Simulation summary

With DFT (r2SCAN), we obtain for monoclinic AgRbF<sub>5</sub> (space group P2<sub>1</sub>) a volume of 16.2 Å^3/atom.
With r²SCAN+U, we obtain for RbMnFeF6 (space group Imma) a volume of 16.2 Å^3/atom.
Calculations on monoclinic Sc<sub>5</sub>SbS<sub>5</sub>Cl<sub>8</sub> (space group Pm) with r²SCAN+rVV10 yield a volume of 27.8 Å^3/atom.
Calculations on LiMg3MnTe5 (space group C2221) with DFT-PBE yield a volume of 32.9 Å^3/atom.
Calculations on trigonal MoTaBa<sub>2</sub>O<sub>6</sub> (space group P-3m1) with DFT (r2SCAN) yield a volume of 14.3 Å^3/atom.
Calculations on Lu3CuSiS7 (space group P63) with r²SCANh yield a volume of 19.3 Å^3/atom.
With DFT (r2SCAN), we obtain for tetragonal LaCaF<sub>5</sub> (space group P4/mmm) a volume of 12.7 Å^3/atom.
With DFT (r2SCAN), we obtain for tetragonal AlZnCsP<sub>2</sub> (space group I-4m2) a volume of 24.3 Å^3/atom.
With r²SCAN+D4, we obtain for rhombohedral LiGeI<sub>3</sub> (space group R3m) a volume of 34.1 Å^3/atom.
Calculations on tetragonal Mn<sub>2</sub>EuGeSi (space group I4mm) with DFT (r2SCAN) yield a volume of 18.6 Å^3/atom.
With r²SCAN+U, we obtain for triclinic FeMn<sub>2</sub>O<sub>6</sub> (space group P1) a volume of 9.4 Å^3/atom.
With DFT (r2SCAN), we obtain for orthorhombic PbNiY (space group Pnma) a volume of 21.1 Å^3/atom.
With DFT (r2SCAN), we obtain for Rb2KIrO6 (rubidium potassium iridium oxide) (space group C2/m) a volume of 17.3 Å^3/atom.
With DFT-PBE, we obtain for tetragonal K<sub>2</sub>CsAs (space group P4/mmm) a volume of 77.2 Å^3/atom.
With DFT (r2SCAN), we obtain for PbYMn2O6 (space group Pmc21) a volume of 11.3 Å^3/atom.
With r²SCAN+rVV10, we obtain for triclinic MnPS<sub>4</sub> (space group P-1) a volume of 21.0 Å^3/atom.